Simulation summary

DFT-HSE06 run on α-GeTe in #160, F substitutional on Te (FTe) (remark: spin-orbit coupling matters here, and is left out; this method missed its lab check) finished: transition level above valence band (+1/-1) = 0.55 eV, transition level below conduction band (+1/-1) = 0.17 eV
DFT-HSE06 run on wurtzite AlN, Li–O complex (LiAl–ON), in its lowest form at each charge (remark: the spin is unsure; not checked against measurements) finished: transition level above valence band (+1/0) = 0.54 eV, pressure coefficient of the transition level's height above the valence band (+1/0) = -6 meV/GPa, pressure coefficient of the transition level's depth below the conduction band (+1/0) = 50 meV/GPa
DFT-HSE06 run on Nb-for-Mo substitution in a freestanding monolayer of MoSi2N4 (remark: such values missed their lab check) finished: transition level above valence band (0/-1) = 0.56 eV, transition level below conduction band (0/-1) = 1.72 eV, transition level relative to the vacuum level (0/-1) = -5.23 eV
HSE06 + a hydrogenic model with r2SCAN's band mass run on In3AlAs4 in P-43m, Zn on In's site, an ordered alloy (remark: spin-orbit coupling matters here, and is left out; not checked against measurements) finished: transition level above valence band (0/-1) = 0.04 eV, transition level below conduction band (0/-1) = 0.99 eV
rev-vdW-DF2 run on S-site Cr in free-standing 2H-WS2 single layer (remark: such values missed their lab check) finished: transition level above valence band (+1/0) = 0.19 eV, transition level below conduction band (+1/0) = 1.67 eV, transition level relative to the vacuum level (+1/0) = -5.74 eV, transition level above valence band (0/-1) = 1.30 eV, transition level below conduction band (0/-1) = 0.57 eV, transition level relative to the vacuum level (0/-1) = -4.63 eV
HISS run on 4H-SiC in #186, C self-interstitial (C_i), net spin 1 μB at charge +1 and 2 μB at charge 0 (remark: the spin is unsure; this method missed its lab check) finished: transition level above valence band (+1/0) = 1.74 eV, transition level below conduction band (+1/0) = 1.94 eV
rev-vdW-DF2 run on C adatom on a freestanding 1T-phase SnS2 monolayer (remark: depends on the cell's size; the same atoms are lower as another defect; such values missed their lab check) finished: transition level above valence band (-1/-2) = 2.24 eV, transition level below conduction band (-1/-2) = -0.75 eV, transition level relative to the vacuum level (-1/-2) = -4.71 eV
DFT-r2SCAN run on an extra Cu atom in organosilicate glass (SiCOH) with CH2 as a quarter of its bridges, mean over cells' lowest sites (remark: not checked against measurements; the glass is a bond-switching model) finished: transition level above valence band (+1/-1) = 3.13 eV
DFT-HSE06 run on α-quartz SiO2 in P3221, As on O's site (remark: the carriers may be the host's own; a charge may not be stable; the host's gap may be too narrow; not checked against measurements) finished: transition level above valence band (+4/+3) = 0.52 eV, transition level below conduction band (+4/+3) = 7.31 eV
r2SCAN+rVV10 + SOC run on CH on Se's site in free-standing monolayer 1T-PtSe2 (remark: such values missed their lab check) finished: transition level above valence band (+1/0) = -0.34 eV, transition level below conduction band (+1/0) = 1.73 eV, transition level relative to the vacuum level (+1/0) = -6.09 eV, transition level above valence band (0/-1) = 0.54 eV, transition level below conduction band (0/-1) = 0.85 eV, transition level relative to the vacuum level (0/-1) = -5.21 eV
DFT-HSE06 run on Se-site Br in free-standing 2H-WSe2 single layer (remark: such values missed their lab check) finished: transition level above valence band (+1/0) = 1.33 eV, transition level below conduction band (+1/0) = 0.75 eV, transition level relative to the vacuum level (+1/0) = -4.15 eV, transition level above valence band (0/-1) = 2.09 eV, transition level below conduction band (0/-1) = -0.02 eV, transition level relative to the vacuum level (0/-1) = -3.38 eV
DFT-HSE06 run on diamond cubic Si, Zn–Cu complex (Zn_Si–Cu_i), in its lowest form at each charge (remark: the spin is unsure) finished: transition level above valence band (+1/0) = 0.07 eV, pressure coefficient of the transition level's height above the valence band (+1/0) = -5 meV/GPa, pressure coefficient of the transition level's depth below the conduction band (+1/0) = -13 meV/GPa